Calculated properties

We ran HSE06 on r²SCAN+rVV10 geometries on 2H-phase MoSe2 (P63/mmc) with 4.17% Ru-for-Mo substitution (dopant concentration 6.7×10²⁰ cm⁻³) (bulk layered, fixed cell of the undoped crystal (r2SCAN+rVV10), periodic neutral dopants, C2v site, SOC excluded) (remark: not checked against measurements; another form is close in energy, and other methods may prefer it) and found that its band velocity relative to the undoped band's (corrected for the array's band folding, conduction band, at the level that one electron per dopant would reach) is 0.97, its spectral weight kept by the unfolded band (conduction band, at the level that one electron per dopant would reach) is 77 %, its share of the band on Ru (conduction band, at the level that one electron per dopant would reach) is 2.5 % and its share of the band on the replaced atom before doping (conduction band, at the level that one electron per dopant would reach) is 3.1 %.